Simulation summary

Formula	Symmetry	Functional	Remark	Result
CsCl-type InRh	Pm$\bar{3}$m	DFT (r2SCAN)	-	D$_{calc}$ 10.99 g/cm³; E$_{compound}$ − E$_{competing}$ phases -149 meV atom⁻¹; atomisation energy per atom 4.44 eV atom⁻¹; DOS at the Fermi level 0.64 per eV per atom
copper vanadium fluoride CuVF$_8$	Cmmm	r2SCAN+U	-	D$_{calc}$ 3.68 g/cm³; E$_{compound}$ − E$_{competing}$ phases 154 meV atom⁻¹
CuCrF6	R-3	DFT (r2SCAN)	-	largest local moment 2.04 Bohr magnetons; spontaneous magnetization 0.13 T
Na$_3$(HSO$_4$)(SO$_4$)·2H$_2$O	P1	DFT (r2SCAN)	-	D$_{calc}$ 2.20 g/cm³; atomisation energy per atom 4.01 eV atom⁻¹
cadmium nickel fluoride CdNiF$_5$	P$\bar{1}$	r2SCAN+U	-	magnetization M 0.29 μB per atom
sodium lanthanum europium hydride NaLaEuH$_6$	P3	DFT (r2SCAN)	the crystal is unstable	ΔE for H$_2$ release 0.74 eV per molecule
rhombohedral B1 Cl2 Cs1 O3 Zn2	R32	hybrid DFT (HSE06)	-	magnetization M 0.00 μB per atom
Gd-Sc-Bi compound GdScBi	I4/mmm	DFT (r2SCAN)	-	D$_{calc}$ 8.18 g/cm³; E$_{compound}$ − E$_{competing}$ phases -40 meV atom⁻¹; atomisation energy per atom 4.23 eV atom⁻¹; DOS at the Fermi level 0.42 per eV per atom